When a Ga_In center in fcc In (1 of 27 replaced) is calculated with DFT-r2SCAN, the D(E) averaged from about 0.4 eV below to about 0.4 eV above EF is 0.413 states/eV per atom.
We ran DFT-PBE on La2NiSi3 [P-6m2, #187] and found that its D(E) averaged from about 0.4 eV below to about 0.4 eV above EF is 0.700 states/eV per atom.
When Al substituting for Zn in Y2PtZn [P4/mmm] (1 in 8) is calculated with DFT-r2SCAN, the D(E) averaged from about 0.4 eV below to about 0.4 eV above EF is 0.532 states/eV per atom.
When a neutral Ga vacancy (site 1 of 2) in Ag3Li3Ga2 [P-6m2] (24-atom cell) is calculated with DFT-PBEsol, the D(E) averaged from about 0.4 eV below to about 0.4 eV above EF is 0.329 states/eV per atom.
We ran DFT (LDA) on a V_Li× center (next to 4 Ag and 4 Li) in AgAlLi2 [F-43m, #216] (32-atom supercell) and found that its D(E) averaged from about 0.4 eV below to about 0.4 eV above EF is 0.340 states/eV per atom.
We ran r2SCAN+rVV10 on a V_Y× center in AlB2-type B2Y [P6/mmm, #191] (24-atom supercell) and found that its D(E) averaged from about 0.4 eV below to about 0.4 eV above EF is 0.252 states/eV per atom.
We ran DFT (LDA) on MoCoNi3Si7 [R3m] and found that its D(E) averaged from about 0.4 eV below to about 0.4 eV above EF is 0.439 states/eV per atom.
When Ta substituting for W (site 2 of 2) in NbW2ReS8 [Pmm2] (1 in 4) is calculated with rev-vdW-DF2, the D(E) averaged from about 0.4 eV below to about 0.4 eV above EF is 0.420 states/eV per atom.
We ran DFT-r2SCAN on a neutral F interstitial in ThAgPO [P4/nmm] (32-atom cell) and found that its D(E) averaged from about 0.4 eV below to about 0.4 eV above EF is 0.210 states/eV per atom.
We ran DFT-PBE on L12 Ni3Pd [Pm-3m, #221] and found that its D(E) averaged from about 0.4 eV below to about 0.4 eV above EF is 1.486 states/eV per atom, its DOS spin polarization near EF is -62.37 % and its largest single-site spin moment (m_max) is 0.730 μB.
When GaZr2 [I4/mcm, #140] is calculated with PW91, the D(E) averaged from about 0.4 eV below to about 0.4 eV above EF is 1.024 states/eV per atom.
When a Ru_Mo center (site 1 of 2) in MoN [P6_3/mmc, #194] (1 of 16 replaced) is calculated with DFT-PBE, the D(E) averaged from about 0.4 eV below to about 0.4 eV above EF is 0.453 states/eV per atom.